First-principles data

We ran MACE-MPA-0 (machine-learned potential) on neutral Li in an interstitial position (Li$_{i}$) in ordered Sn$_{0.8}$Ge$_{0.2}$Te (C2/m) (30-atom supercell, referenced to the pure elements) and found that its formation energy is -0.68 eV.

When a neutral In vacancy (V$_{In}$) (site 2 of 4) in In$_3$Se$_2$S$_2$ (R3m) (28-atom supercell, referenced to the pure elements) is calculated with SevenNet-0 (machine-learned potential), the formation energy is 1.53 eV.

We ran PBEsol on a neutral Sr vacancy (V$_{Sr}$) in strontium gold fluoride (SrAuF$_4$) (I4/mcm) (24-atom supercell, referenced to the pure elements) and found that its formation energy is 7.92 eV.

We ran LDA on a neutral B interstitial in LaCr6S8 (R-3) (30-atom cell, from the pure elements) (remark: doubtful: it includes the strain energy of another functional's geometry) and found that its formation energy is 1.96 eV.

We ran r²SCAN on a neutral Ti vacancy (next to 8 Ru) in Ti5Ru8Al3 (P2/m) (32-atom cell, from the pure elements) and found that its formation energy is 5.42 eV.

We ran PBEsol on a neutral Ag vacancy (V$_{Ag}$) in calcium silver zinc fluoride (CaAg$_2$ZnF$_8$) (C2/m) (24-atom supercell, referenced to the pure elements) and found that its formation energy is 2.15 eV.

When a neutral La antisite on the Cd site (La$_{Cd}$) in cesium lanthanum cadmium telluride (CsLaCdTe$_3$) (Cmcm) (36-atom supercell, referenced to the pure elements) is calculated with optB88-vdW (remark: doubtful: it includes the strain energy of another functional's geometry), the formation energy is -0.54 eV.

We ran PET-MAD-S 1.6 (machine-learned potential) on the neutral Te self-interstitial (Te$_{i}$) in ordered PbSe$_{0.75}$Te$_{0.25}$ (I4/mmm) (32-atom supercell, referenced to the pure elements) and found that its formation energy is 1.98 eV.

When a neutral Sn vacancy (V$_{Sn}$) in ordered Sn$_{0.25}$Si$_{0.75}$ (Pmmn) (in the tin-rich limit, using a cell of 32 atoms) is calculated with r²SCAN, the formation energy is 3.39 eV.

When a neutral Ta vacancy (V$_{Ta}$) (next to 4 Al, 4 Ru and 4 Ta) in intermetallic Ta$_3$Ru$_2$Al (P4/mmm) (24-atom supercell, referenced to the pure elements) is calculated with SOGGA (remark: doubtful: it includes the strain energy of another functional's geometry), the formation energy is 2.53 eV.

We ran PBEsol on a neutral Pt-on-Ir antisite in BaIrPtGa2 (P4/nmm) (30-atom cell, from the pure elements) and found that its formation energy is -0.87 eV.

We ran r²SCAN on a neutral Sr antisite on the Si site (Sr$_{Si}$) in cubic perovskite SrSiO$_3$ (40-atom supercell, referenced to the pure elements) (remark: doubtful) and found that its formation energy is 8.32 eV.

When a neutral O vacancy (V$_{O}$) (site 1 of 4) in strontium aluminum hafnium oxide (Sr$_3$Al$_2$Hf$_3$O$_{12}$) (R3) (40-atom supercell, referenced to the pure elements) is calculated with r²SCAN+D3(BJ)-ATM (remark: doubtful: it includes the strain energy of another functional's geometry), the formation energy is 6.87 eV.

We ran HSE06 on neutral H in an interstitial position (H$_{i}$) in ordered KSbSe$_{0.5}$Te$_{1.5}$ (P1) (32-atom supercell, referenced to the pure elements) (remark: doubtful: it includes the strain energy of another functional's geometry) and found that its formation energy is 1.26 eV.

We ran r²SCAN+rVV10 on a neutral Ni antisite on the Al site (Ni$_{Al}$) (next to 3 Ni) in intermetallic NiAgAl$_3$ (R3m) (35-atom supercell, referenced to the pure elements) and found that its formation energy is -0.06 eV.

We ran PBEsol on a neutral Pb vacancy (V$_{Pb}$) (site 3 of 3) in PbSiO$_3$ (P2/c) (60-atom supercell, referenced to the pure elements) and found that its formation energy is 4.32 eV.

We ran MS1 on a neutral Sr vacancy in SrYAl4 (F-43m) (24-atom cell, from the pure elements) (remark: doubtful: it includes the strain energy of another functional's geometry) and found that its formation energy is 1.31 eV.

When a neutral Ge vacancy (next to 4 Si) in Ge3Si4C3 (Cm) (30-atom cell, from the pure elements) is calculated with r²SCAN (remark: doubtful: two programs disagree under PBEsol), the formation energy is 0.26 eV.

When a neutral Ga vacancy (V$_{Ga}$) in ordered Ga$_{0.5}$Al$_{0.5}$P$_{0.75}$As$_{0.25}$ (C2) (32-atom supercell, referenced to the pure elements) is calculated with PET-OMat-S (machine-learned potential), the formation energy is 4.15 eV.

When a neutral Ta antisite on the Zr site (Ta$_{Zr}$) in zirconium tantalum nitride (ZrTa$_2$N$_4$) (Cmcm) (42-atom supercell, referenced to the pure elements) is calculated with OFR2 (remark: doubtful: it includes the strain energy of another functional's geometry), the formation energy is 1.85 eV.

We ran HSE06 on a neutral N interstitial in Ti2NbZn (I4/mmm) (36-atom cell, from the pure elements) (remark: doubtful: it includes the strain energy of another functional's geometry) and found that its formation energy is -3.05 eV.

We ran r²SCAN on a neutral Mg antisite on the Co site (Mg$_{Co}$) in magnesium cobalt nickel carbide (MgCoNi$_2$C) (P4/mmm) (30-atom supercell, referenced to the pure elements) and found that its formation energy is 1.08 eV.

When a neutral S vacancy (V$_{S}$) (3-fold site) in indium sulfide (In$_5$S$_8$) (I-4m2) (in the sulfur-rich limit, using a cell of 26 atoms) is calculated with r²SCAN+D3(BJ)-ATM+SOC (remark: doubtful: it includes the strain energy of another functional's geometry), the formation energy is -0.84 eV.

We ran r²SCAN+SOC on a neutral Ga vacancy (V$_{Ga}$) (site 5 of 7) in ordered In$_{0.125}$Ga$_{0.875}$P$_{0.25}$As$_{0.75}$ (P1) (32-atom supercell, referenced to the pure elements) (remark: doubtful: it includes the strain energy of another functional's geometry) and found that its formation energy is 4.07 eV.

We ran HSE06 on a neutral Ba vacancy (V$_{Ba}$) in intermetallic BaPd$_2$Al (R-3m) (52-atom supercell, referenced to the pure elements) (remark: doubtful: it includes the strain energy of another functional's geometry) and found that its formation energy is 2.76 eV.

We ran PET-OMAD-S (machine-learned potential) on a neutral Si antisite on the Mg site (Si$_{Mg}$) in magnesium lanthanum silver silicide (MgLaAgSi$_2$) (I-4m2) (25-atom supercell, referenced to the pure elements) and found that its formation energy is 0.97 eV.

When a neutral As vacancy (site 4 of 5) in Al7P2As5 (Cm) (42-atom cell, from the pure elements) is calculated with r²SCAN+D3(BJ) (remark: doubtful: it includes the strain energy of another functional's geometry), the formation energy is 4.63 eV.

When a neutral Co antisite on the Ni site (Co$_{Ni}$) (site 3 of 3) in intermetallic CoNi$_7$ (P-6m2) (in the nickel-rich limit, using a cell of 24 atoms) is calculated with MACE-MPA-0 (machine-learned potential), the formation energy is -0.17 eV.

When a neutral Cl vacancy (V$_{Cl}$) (1-fold site) in thallium zinc chloride (TlZnCl$_3$) (C2/m) (30-atom supercell, referenced to the pure elements) is calculated with r²SCAN (remark: doubtful: it includes the strain energy of another functional's geometry), the formation energy is 3.70 eV.

When neutral O in an interstitial position (O$_{i}$) in titanium iridium phosphide (TiIrP) (Pnma) (24-atom supercell, referenced to the pure elements) is calculated with N12 (remark: doubtful: it includes the strain energy of another functional's geometry), the formation energy is -0.60 eV.

When neutral Li in an interstitial position (Li$_{i}$) in silver thallium iodide (AgTlI$_2$) (I4/mcm) (32-atom supercell, referenced to the pure elements) is calculated with optB88-vdW (remark: doubtful: it includes the strain energy of another functional's geometry), the formation energy is -0.39 eV.

When a neutral Ni-on-In antisite in Ti2Pd2Ni2InAl (P-4m2) (32-atom cell, from the pure elements) is calculated with PBEsol, the formation energy is 0.66 eV.